- antipolar orthorhombic (Pbca) ZrO2 with N on 3.12% of the anion sites and compensating vacancies on 1.56% of the O sites, clamped to the polar phase's (111) plane at +2% biaxial strain, in its own lowest orientation, Zr32O61N2 cell: DFT-LDA (remark: not checked against measurements) shortest pseudocubic lattice parameter 5.041 Å, intermediate axis length of the pseudocubic unit cell 5.095 Å, longest pseudocubic lattice constant 5.243 Å
- gas-phase ligand exchange MgCp2 + Al(CH3)3 → Mg(CH3)Cp + Al(CH3)2Cp: collision-limit rate theory on PBE0-D3(BJ)//ωB97X-D3(BJ) (remark: not checked against measurements; no saddle was found, and the real rate may be far lower; one step's saddle wasn't found in DFT) upper limit to log₁₀ k at 100 °C (high-pressure limit, k in cm³ molecule⁻¹ s⁻¹) -19.3, upper limit to log₁₀ k at 200 °C (high-pressure limit, k in cm³ molecule⁻¹ s⁻¹) -17.0, upper limit to log₁₀ k at 300 °C (high-pressure limit, k in cm³ molecule⁻¹ s⁻¹) -15.5, upper limit to log₁₀ k at 400 °C (high-pressure limit, k in cm³ molecule⁻¹ s⁻¹) -14.4
- bare cubic TaN(100), distorted, Cl atom (bonded to Ta of the surface) of adsorbed atomic Cl, coverage 0.65 per nm²: RPBE ΔSCF on r2SCAN+rVV10 geometries (remark: its lab check passed, but had no case like this; the thin slab distorts; the surface is metastable, as it has a lower form; the slab is probably too thin, so it may be 0.4 eV off) Cl 2p3/2 binding energy (referenced to the Fermi level, calibrated to one measured line) 198.50 eV
- reaction Cu(hfac)(cod)* → Cu(cyclo[CCH2CH2CHCHCH2CH2CH])(hfac)* + H* on Al-terminated θ-CuAl2(001), cod: 1,5-cyclooctadiene, hfac: hexafluoroacetylacetonate: RPBE//rev-vdW-DF2 (remark: a lower path, on which other bonds change too, may exist; it probably has a faster way to split) energy of the activated complex relative to the reactant in the gas phase 0.75 eV
- Si (silicon), Au_Si-Se_Si pair, charge +1, spin 1, about C3v symmetry, nucleus: Si with 4 Si at 2.33 to 2.36 Å, 3.74 Å from the atom with the most spin, mean of 3 alike: HSE (remark: the ground state is unsure; the isotropic part lacks core polarization) isotropic hyperfine interaction with the ²⁹Si nucleus 3.30 MHz, anisotropic part b of the silicon-29 hyperfine interaction (where A∥ = a + 2b) -0.44 MHz
- the gas-phase insertion HfCl4 + SiHCl → Hf(SiHCl2)Cl3: collision theory for hard spheres 5 Å across (remark: not checked against measurements; no saddle was found, and the real rate may be far lower; may be far slower at low pressure) upper limit to log₁₀ k at 100 °C (high-pressure limit, k in cm³ molecule⁻¹ s⁻¹) -9.5, upper limit to log₁₀ k at 200 °C (high-pressure limit, k in cm³ molecule⁻¹ s⁻¹) -9.5, upper limit to log₁₀ k at 300 °C (high-pressure limit, k in cm³ molecule⁻¹ s⁻¹) -9.4, upper limit to log₁₀ k at 400 °C (high-pressure limit, k in cm³ molecule⁻¹ s⁻¹) -9.4
- cubic BN (F-43m) containing 5.3×10²¹ cm⁻³ substitutional C on B sites (6.25% site fraction), periodic array of neutral dopants, at the undoped r2SCAN lattice, site symmetry 3m, no spin-orbit coupling: LAK on r2SCAN geometries (remark: not checked against measurements; one dopant per cell can't show mixed charge states) number of free carriers each dopant contributes to the host bands 0.00
- a-In-Zn-O (cation ratio In:Zn = 5:1), O atom (bonded to 4 In at 2.12 to 2.39 Å), defect-free, quenched sample 6: r²SCAN (remark: such values missed their lab check; a learned potential made the glass) C_Q (e²qQ/h) of ¹⁷O 2.08 MHz, electric-field-gradient (EFG) asymmetry η 0.53
- β-silicon carbide, O_C-O_C pair, 3C polytype, charge +2, Cs symmetry, atom: the defect's O with the shorter distance to its nearest Si, with 3 Si as neighbours: r²SCAN single-atom spring constant k_max along the stiffest direction with all other atoms clamped 18.2 eV/Å², middle eigenvalue of the on-site force-constant matrix with all other atoms held fixed 17.5 eV/Å², self-force constant along the softest principal axis with the rest of the lattice frozen 6.03 eV/Å²
- a-In-Ga-O (cation ratio In:Ga = 1:1), Ga atom (bonded to 4 O; 3.33 Å from the defect) at an O vacancy holding one H (charge -1; as H on metal; the missing O was bonded to 3 In and 1 Ga; nearest metals In at 1.6 Å, Ga at 1.7 Å, In at 2.4 Å, In at 2.4 Å and Ga at 3.6 Å): LAK on r2SCAN geometries (remark: such values missed their lab check; a learned potential made the glass; metals trap two of the electrons, and in HSE06 such forms are almost never as stable as charge +1) ⁷¹Ga QCC (C_Q) 19.4 MHz
- luzonite Ga0.75Al0.25As, Ca_Ga defect, an ordered alloy: r2SCAN with HSE06 band edges (remark: this method missed its lab check) trap level E_t − E_v (0/−1) 0.22 eV, trap depth E_c − E_t (0/−1) 1.45 eV
- amorphous phase of In-Ga-Zn-O with 2:1:2 cation stoichiometry, In atom (bonded to 5 O; 2.93 Å from the defect) at an O vacancy holding two H (charge 0; as two H on metals; the missing O was bonded to 2 In and 1 Zn; nearest metals Zn at 2.0 Å, In at 2.1 Å, Zn at 2.9 Å, In at 3.1 Å and Zn at 3.4 Å): r²SCAN (remark: not checked against measurements; a learned potential made the glass; includes a lasting rearrangement of the glass; with the core hole its sign may differ) initial-state In 1s core-level binding energy shift relative to the In average in the defect-free film 0.01 eV, initial-state In 1s core-level binding energy shift relative to the same atom in the defect-free structure -0.15 eV
- SiHCl3 adsorbed on Si-terminated TaSi2(10-12) precovered with 7.9 CH3O per nm², 1.53 nm² cell: rev-vdW-DF2 (remark: this method missed its lab check on clean surfaces; the surface itself rearranges; the layer rearranges into a lower form than its reference; an adsorbed state may be short-lived; the layer has a lower arrangement that the search missed; the search may have missed a lower arrangement of the layer; may include a further rebuilding of the surface) energy of adsorption (negative = exothermic) -0.48 eV
- α-cristobalite SiO2(101) with a single-silanol density of 4.9 nm⁻², band of the O-H stretch of hydrogen-bonded OH bonded to Si (one mode per cell) at the reacting site after the step O-H* + HfCp2Cl2 → O-Hf(C5H5)2Cl* + HCl, 1.6 nm² cell: rev-vdW-DF2 (remark: such values missed their lab check in r2SCAN+rVV10; the product may have lower forms) harmonic frequency ω 3419 cm⁻¹
- thermal ALD of W on W(110) using WO2Cl2 and CO, doses: 10 Pa for 2 s then 100 Pa for 10 s, with 5 s purges: a mean-field microkinetic model on RPBE//rev-vdW-DF2 (worse than guessing on published processes) (remark: this model missed its lab check; saturation is unsure, as dense layers rebuild the surface; no growth of W, with solid C favoured; that may be false, as this functional puts deposition too far uphill) net W loading per cycle at T = 300 °C 0.00 atoms/nm²
- hydroxylated β-Ga2O3(010) slab with terminal and bridging OH densities of 5.8 and 5.8 nm⁻², respectively, plus 2.9 adsorbed HF per nm², reaction HF(g) → HF(surface, split or whole), 1.37 nm² cell: r2SCAN+rVV10 (remark: not checked against measurements; the starting surface has a lower form) avg. reaction energy, zero to current coverage -1.42 eV, coverage-averaged reaction energy, 1.5 nm⁻² → this coverage -1.32 eV
- ZnTe (zinc telluride), Co_Zn defect, in its lowest form at each charge: r²SCAN (remark: not checked against measurements) trap level E_t − E_v (0/−1) 1.20 eV, pressure coefficient of the energy separation from the VBM up to the (0/-1) level -24 meV/GPa, pressure derivative of the (0/-1) level depth below the conduction-band minimum 125 meV/GPa
- clean (0001)-oriented α-Al2O3 surface, N atom (bonded to 2 C and Zr, and to Al of the surface; one of 2 alike) of intact adsorbed ZrCp(NMe2)3, coverage 0.73 per nm²: r2SCAN ΔSCF on r2SCAN+rVV10 geometries (remark: not checked against measurements; partly dissociated, with a bond stretched by over 18%; at best metastable, as a reacted form is lower) ΔE_B(N 1s) referenced to the mean of 3 N atoms bonded to 2 C and Zr in gas-phase CpZr(NMe2)3 0.48 eV, initial-state part of the N 1s shift (relative to N bonded to 2 C and Zr in gaseous ZrCp(NMe2)3, a mean over 3 such atoms) 1.09 eV, final-state (screening) part of the N 1s shift (relative to N bonded to 2 C and Zr in gaseous ZrCp(NMe2)3, a mean over 3 such atoms) -0.61 eV
- the reaction Ni(iPr-dad)2(g) + 6 N2H4(g) → Ni(s) + 16 HCN(g) + 20 H2(g), iPr-dad: 1,4-diisopropyl-1,4-diazabutadiene: rev-vdW-DF2 (remark: this method missed its lab check, putting depositions too far uphill) electronic energy of reaction 24.24 eV, free energy change of the reaction at 200 °C, 1 bar of each gas -0.90 eV, free energy change of the reaction at 300 °C, 1 bar of each gas -5.00 eV, free energy change of the reaction at 400 °C, 1 bar of each gas -9.14 eV
- bulk BAs (F-43m) in which 1.56% of the arsenic sites are occupied by silicon (impurity density 5.7×10²⁰ cm⁻³), periodic array of neutral dopants, at the undoped r2SCAN lattice: r²SCAN (remark: not checked against measurements) direction-averaged linear strain of the lattice at zero stress -0.042 %, dopant lattice expansion coefficient β = (Δa/a)/N -0.73 Å³, computed bandgap variation arising from impurity-induced lattice strain alone -0.001 eV
- InGaZnO4 (IGZO) [P2/m, No. 10], Mg_Zn-F_i pair, with its cations ordered, net spin 1 μB at charge 0 and 0 μB at charge -1: HISS (remark: the same atoms are lower as another defect; the carrier changes its orbital on the way; from an extrapolated curve; such barriers missed their lab check, and real ones can be far lower) classical hole-capture energy barrier from the crossing of the configuration-coordinate curves, initial charge -1 0.00 eV
- Mg at the Σ13(431)[-111] symmetric tilt GB in bcc Mo, substituting for Mo, 0.99 solute atoms per nm²: r²SCAN shortest Mg-Mo contact 2.79 Å, QTAIM (Bader) atomic charge of the Mg solute 1.56 e, expansion normal to the boundary relative to the clean boundary 0.01 Å
- bare monoclinic HfO2(001), Cl atom (bonded to Si, and to 2 Hf of the surface; one of 2 alike) of intact adsorbed Si2Cl6, coverage 0.95 per nm²: HSE06 ΔSCF on r2SCAN+rVV10 geometries (remark: its lab check passed, but had no case like this; the surface is metastable, as it has a lower form; at best metastable, as a reacted form is lower) E_B(Cl 2p3/2) (adsorbate-free surface E_vac = 0, calibrated to one experimental line) 204.73 eV
- Mg-Ge co-doped h-BN-like AlN (8.33% Mg, 8.33% Ge of cation sites), constrained to be planar, stress-free, one quasi-random Al40Mg4Ge4N48 cell: DFT-LDA (remark: not checked against measurements) a-axis lattice parameter 3.296 Å, unit-cell dimension along the c axis 4.147 Å
- initially bare GaAs(110), after adsorbing 13.3 F per nm², reaction HF(g) → F(surface) + 1/2 H2(g), 1.35 nm² cell: HSE06//r2SCAN+rVV10 (remark: r2SCAN+rVV10 missed its lab check on metals; a rebuilt layer, which a real surface needn't reach) avg. reaction energy, zero to current coverage -0.44 eV
- bulk ZnTe (F-43m) in which 1.56% of the tellurium sites are occupied by bromine (impurity density 2.8×10²⁰ cm⁻³), periodic array of neutral dopants, at the undoped r2SCAN+rVV10 lattice, site symmetry -43m: r²SCAN (remark: not checked against measurements) ⟨d_NN⟩ around Br 2.717 Å, Br off-center displacement 0.00 Å, mean undoped-host bond length at the substitution site 2.633 Å
- intermediate in the gas-phase exchange of ligands between Co(CH2CHCH2)(CO)3 and SiCl4 to give CoCl(CO)3 and SiCl3CH2CHCH2, singlet, whose only reacting bonds are the old Co-C and the new Co-Cl: ωB97M-V//ωB97X-D3(BJ) (remark: not checked against measurements) enthalpy relative to the separated reactants at 298 K 109.9 kJ mol⁻¹
- amorphous phase of In-Ga-Zn-O with 4:1:1 cation stoichiometry, O atom (neighbours Zn at 1.93 Å (which has 4 O), In at 2.11 Å (6 O), In at 2.15 Å (5 O), In at 2.53 Å (4 O); 3.1 Å from the defect) at an O vacancy (charge 0; the missing O was bonded to 4 In; nearest metals In at 1.8 Å, In at 2.1 Å, In at 2.2 Å, In at 2.8 Å and In at 3.5 Å), 1 eV broadening, energy scale calibrated to ZnO's measured peak: LAK with a full core hole on r2SCAN geometries (remark: such values missed their lab check; a learned potential made the glass; includes a lasting rearrangement of the glass) photon energy at which the O K-edge absorption cross section first reaches 0.25 Mb 531.08 eV, center of mass of the O K-edge XAS spectrum between 528 and 548 eV 538.09 eV, location of the 1st of 4 maxima in the O K-edge absorption cross-section 532.8 eV, position of the 2nd of 4 oxygen K-edge absorption peaks 535.5 eV, photon energy at the 3rd of 4 O K-edge absorption maxima 538.8 eV, photon energy of the 4th of 4 absorption maxima at the oxygen K edge 544.8 eV
- Zn4SeS3 [P-43m], interstitial W, an ordered alloy: DD-RSH-CAM (remark: a lower state may be missing; this method missed its lab check on levels) zero-phonon line for hole capture in charge state +1 2.25 eV, reorganization energy for hole capture by the q = +1 defect 0.31 eV, mean energy of the phonons coupled to hole capture by a centre of charge +1 27 meV, lower bound on the HR factor for hole capture at charge +1 11.2, classical activation energy for non-radiative capture of a hole by the defect with charge +1 3.06 eV, E_em (radiative h⁺ capture, initial charge +1) 1.94 eV
- ZrSiO4 [I41/amd], vacancy of Si, net spin 0 μB at charge -2 and 1 μB at charge -3, in a metastable form at charge -3: DD-r2SCAN (remark: one charge is never the lowest (negative U); such values missed their lab check) reorganisation energy λ for q = -2, starting at the q = -3 equilibrium geometry 1.04 eV, Huang–Rhys factor in charge state -2, starting from the geometry of charge state -3 25, effective phonon frequency ħΩ for charge state -2 in the -2/-3 configuration coordinate diagram 34 meV, reorganisation energy λ for q = -3, starting at the q = -2 equilibrium geometry 0.96 eV, Huang–Rhys factor in charge state -3, starting from the geometry of charge state -2 25, effective phonon frequency ħΩ for charge state -3 in the -2/-3 configuration coordinate diagram 31 meV
- polar o-phase (Pca21) ZrO2 (100) film with 6 layers of metal ions and vacuum on both sides, polar axis c, 1×2 cell, bare, doped with 1 Ce for Zr per 51 Å² cell, dopants in the outermost cation layer: one-shot HSE06 on r2SCAN+rVV10 orbitals and geometries (remark: not checked against measurements; the k-mesh can miss a band edge) IE (dopant-side face) 8.16 eV, ionisation energy of the far face 8.35 eV, E_vac − E_CBM at the surface near the dopants 3.36 eV, E_EA at the face opposite the dopant side 3.56 eV, computed band gap (counting any surface states) 4.79 eV
- bare GaN(10-10), Hf atom (bonded to 4 Cl, and to 2 N of the surface) of intact adsorbed HfCl4, coverage 1.01 per nm²: r2SCAN on r2SCAN+rVV10 geometries initial-state Bader charge of Hf (no core hole) 2.36 e